| Compound | Symmetry | Method | ΔEf [eV/atom] |
|---|---|---|---|
| Ti₂TaAl₃ | Pmmm | PBEsol | -0.4 |
| Al₄As₃F₃ | Cm | PET-MAD-S 1.6 (machine-learned potential) | -1.7 |